We ran r2SCAN on SrPtSb (P-6m2) and found that its mean interband contribution to Im ε between 800 and 2500 nm is 8.9, its average 700–1350 nm optical absorption per particle volume for a small spherical nanoparticle in water is 5.5 μm² per μm³ and its average 400–700 nm optical absorption per particle volume for a small spherical nanoparticle in water is 23.0 μm² per μm³.

We ran r2SCAN on Ba3CaPt2 (R3m) and found that its mean interband contribution to Im ε between 800 and 2500 nm is 21.2, its average 700–1350 nm optical absorption per particle volume for a small spherical nanoparticle in water is 10.8 μm² per μm³ and its average 400–700 nm optical absorption per particle volume for a small spherical nanoparticle in water is 32.2 μm² per μm³.

We ran r2SCAN on TiRuGe (#46) and found that its mean interband contribution to Im ε between 800 and 2500 nm is 30.0, its average 700–1350 nm optical absorption per particle volume for a small spherical nanoparticle in water is 3.1 μm² per μm³ and its average 400–700 nm optical absorption per particle volume for a small spherical nanoparticle in water is 9.4 μm² per μm³.

When BaSrNb2O6 (P4/mmm) is calculated with r2SCAN, the mean interband contribution to Im ε between 800 and 2500 nm is 0.3, the average 700–1350 nm optical absorption per particle volume for a small spherical nanoparticle in water is 53.0 μm² per μm³ and the average 400–700 nm optical absorption per particle volume for a small spherical nanoparticle in water is 10.5 μm² per μm³.

We ran r2SCAN on CaZrS2 (R-3m) and found that its mean interband contribution to Im ε between 800 and 2500 nm is 2.6, its average 700–1350 nm optical absorption per particle volume for a small spherical nanoparticle in water is 9.4 μm² per μm³ and its average 400–700 nm optical absorption per particle volume for a small spherical nanoparticle in water is 40.7 μm² per μm³.

We ran r2SCAN on ScSn3 (Cmcm) and found that its mean interband contribution to Im ε between 800 and 2500 nm is 56.1, its average 700–1350 nm optical absorption per particle volume for a small spherical nanoparticle in water is 3.1 μm² per μm³ and its average 400–700 nm optical absorption per particle volume for a small spherical nanoparticle in water is 12.4 μm² per μm³.

We ran r2SCAN on Zr<sub>5</sub>Ga<sub>3</sub> (#193) and found that its mean interband contribution to Im ε between 800 and 2500 nm is 31.1, its average 700–1350 nm optical absorption per particle volume for a small spherical nanoparticle in water is 4.5 μm² per μm³ and its average 400–700 nm optical absorption per particle volume for a small spherical nanoparticle in water is 16.0 μm² per μm³.

When ScGa<sub>3</sub>Al<sub>2</sub> (#99) is calculated with r2SCAN, the mean interband contribution to Im ε between 800 and 2500 nm is 73.7, the average 700–1350 nm optical absorption per particle volume for a small spherical nanoparticle in water is 2.3 μm² per μm³ and the average 400–700 nm optical absorption per particle volume for a small spherical nanoparticle in water is 7.0 μm² per μm³.

We ran r2SCAN on ThAu2Al2 (I4/mmm) and found that its mean interband contribution to Im ε between 800 and 2500 nm is 26.7, its average 700–1350 nm optical absorption per particle volume for a small spherical nanoparticle in water is 5.8 μm² per μm³ and its average 400–700 nm optical absorption per particle volume for a small spherical nanoparticle in water is 17.7 μm² per μm³.

When Li2PtSn (F-43m) is calculated with r2SCAN, the mean interband contribution to Im ε between 800 and 2500 nm is 16.4, the average 700–1350 nm optical absorption per particle volume for a small spherical nanoparticle in water is 1.8 μm² per μm³ and the average 400–700 nm optical absorption per particle volume for a small spherical nanoparticle in water is 47.7 μm² per μm³.

When MnIrGa (#119) is calculated with r2SCAN, the mean interband contribution to Im ε between 800 and 2500 nm is 30.5, the average 700–1350 nm optical absorption per particle volume for a small spherical nanoparticle in water is 3.5 μm² per μm³ and the average 400–700 nm optical absorption per particle volume for a small spherical nanoparticle in water is 11.4 μm² per μm³.

We ran r2SCAN on LiPtSb (#216) and found that its mean interband contribution to Im ε between 800 and 2500 nm is 17.7, its average 700–1350 nm optical absorption per particle volume for a small spherical nanoparticle in water is 2.2 μm² per μm³ and its average 400–700 nm optical absorption per particle volume for a small spherical nanoparticle in water is 47.2 μm² per μm³.

When ThRu<sub>3</sub>C (#221) is calculated with r2SCAN, the mean interband contribution to Im ε between 800 and 2500 nm is 23.8, the average 700–1350 nm optical absorption per particle volume for a small spherical nanoparticle in water is 6.4 μm² per μm³ and the average 400–700 nm optical absorption per particle volume for a small spherical nanoparticle in water is 8.9 μm² per μm³.

We ran r2SCAN on Li<sub>2</sub>NiSb (#216) and found that its mean interband contribution to Im ε between 800 and 2500 nm is 4.6, its average 700–1350 nm optical absorption per particle volume for a small spherical nanoparticle in water is 16.7 μm² per μm³ and its average 400–700 nm optical absorption per particle volume for a small spherical nanoparticle in water is 13.8 μm² per μm³.

We ran r2SCAN on Mg<sub>5</sub>Ga<sub>3</sub> (#62) and found that its mean interband contribution to Im ε between 800 and 2500 nm is 76.5, its average 700–1350 nm optical absorption per particle volume for a small spherical nanoparticle in water is 1.9 μm² per μm³ and its average 400–700 nm optical absorption per particle volume for a small spherical nanoparticle in water is 6.8 μm² per μm³.

When Li<sub>2</sub>Sc<sub>2</sub>Zr<sub>2</sub>Pt<sub>5</sub> (#139) is calculated with r2SCAN, the mean interband contribution to Im ε between 800 and 2500 nm is 34.5, the average 700–1350 nm optical absorption per particle volume for a small spherical nanoparticle in water is 6.6 μm² per μm³ and the average 400–700 nm optical absorption per particle volume for a small spherical nanoparticle in water is 23.8 μm² per μm³.

We ran r2SCAN on Li<sub>2</sub>MgIr (#215) and found that its mean interband contribution to Im ε between 800 and 2500 nm is 30.5, its average 700–1350 nm optical absorption per particle volume for a small spherical nanoparticle in water is 4.1 μm² per μm³ and its average 400–700 nm optical absorption per particle volume for a small spherical nanoparticle in water is 19.4 μm² per μm³.

We ran r2SCAN on YMo6Se8 (R-3) and found that its mean interband contribution to Im ε between 800 and 2500 nm is 3.8, its average 700–1350 nm optical absorption per particle volume for a small spherical nanoparticle in water is 1.4 μm² per μm³ and its average 400–700 nm optical absorption per particle volume for a small spherical nanoparticle in water is 6.9 μm² per μm³.